ReWTe4 (No. 187), superlattice, 1/1 stacking by r2SCAN => DOS within ~0.4 eV of E_F 0.295 states/eV per atom, electron spin polarization in an energy window around E_F 53.60 %, maximum local spin moment 0.866 μ_B
Sr2Rh (No. 225) by MS-B86bl => DOS within ~0.4 eV of E_F 0.708 states/eV per atom
Au2In3 (P-3m1) by HSE06 => DOS within ~0.4 eV of E_F 0.312 states/eV per atom
Cd2OTe (No. 122) by PBEsol => DOS within ~0.4 eV of E_F 0.202 states/eV per atom
Pt2Mg3Ag3 (No. 166), superlattice, 1/1 stacking by PBEsol => DOS within ~0.4 eV of E_F 0.357 states/eV per atom, Hill shear modulus 41.50 GPa, isotropic Young's modulus in the Voigt–Reuss–Hill (VRH) scheme 111.2 GPa, ν_H 0.340, v_L (polycrystal) 4.141 km/s, polycrystalline shear wave velocity 2.040 km/s
YNi (P63/mmc) by LDA => DOS within ~0.4 eV of E_F 0.672 states/eV per atom
ordered Ta0.5Nb0.5S2 (No. 187), superlattice, 3/3 stacking by HSE06+D3(BJ) => DOS within ~0.4 eV of E_F 0.565 states/eV per atom
FeCo2Ni2 (No. 83), superlattice, 1/1 stacking by BLYP => DOS within ~0.4 eV of E_F 1.019 states/eV per atom, electron spin polarization in an energy window around E_F -57.87 %, maximum local spin moment 2.626 μ_B
ordered Hf0.5Ti0.5Cr2 (No. 51), superlattice, 2/2 stacking by r2SCAN => DOS within ~0.4 eV of E_F 0.625 states/eV per atom, Hill shear modulus 73.06 GPa, isotropic Young's modulus in the Voigt–Reuss–Hill (VRH) scheme 196.0 GPa, ν_H 0.341, v_L (polycrystal) 5.929 km/s, polycrystalline shear wave velocity 2.911 km/s
Zr2B (No. 166) by WC => DOS within ~0.4 eV of E_F 0.696 states/eV per atom
Ca3MgN (No. 221) by TASK => DOS within ~0.4 eV of E_F 0.527 states/eV per atom
La2PdPtGa2N2 (No. 115), superlattice, 1/1 stacking by r2SCAN => DOS within ~0.4 eV of E_F 0.305 states/eV per atom
Ti2Cu3Ag3 (No. 11), superlattice, 2/2 stacking by PBEsol => DOS within ~0.4 eV of E_F 0.664 states/eV per atom
LiCu4In (No. 216) by r2SCAN => DOS within ~0.4 eV of E_F 0.413 states/eV per atom
YAuCd (No. 123) by PBEsol => DOS within ~0.4 eV of E_F 0.445 states/eV per atom
NbMoSe4 (No. 160), superlattice, 1/1 stacking by GFN1-xTB (tight binding) => DOS within ~0.4 eV of E_F 0.531 states/eV per atom